crystal & symmetry & system & theory & E_vac − EF [eV] \\
\hline
Bi2CuZr6(10-10) surface & P-62m & - & r2SCAN+rVV10 & 3.88 \\
Ti4Ni4Si7 & I4/mmm & (100) surface, no spin & DFT (r2SCAN) & 4.87 \\
Pt3Ge2(111) surface & Cmcm & - & DFT (r2SCAN) & 5.04 \\
AuPd6Nb(113) surface & P4/mmm & - & DFT (r2SCAN) & 4.89 \\
LaCoNiAs2 & P4/nmm & (100) surface, no spin & DFT (r2SCAN) & 3.93 \\
CdRh4Tm3(11-20) surface & R-3m & - & DFT (r2SCAN) & 3.88 \\
FeSc2Pa(010) surface & Pnma & - & DFT (r2SCAN) & 2.95 \\
W4Ti(100) surface & C2/m & - & DFT (r2SCAN) & 3.87 \\
Y3LiTe4(100) surface & I4/mmm & - & r2SCAN+rVV10 & 2.97 \\
Ga6Mn5(20-1) surface & C2/m & - & DFT (r2SCAN) & 4.25 \\
CoMnB3(131) surface & Cmcm & - & DFT (r2SCAN) & 5.01 \\
TcNb8(301) surface & I4/mmm & - & DFT (r2SCAN) & 4.50 \\
Bi3CuNd5(11-20) surface & P63/mcm & - & r2SCAN+rVV10 & 3.59 \\
SrPdPtAs2 & P21/c & (010) surface & r2SCAN+rVV10 & 4.03 \\
Ir6Sc2B(311) surface & Fm-3m & - & DFT (r2SCAN) & 4.47 \\
Pd2Ca3(001) surface & I4/mmm & - & r2SCAN+rVV10 & 3.06 \\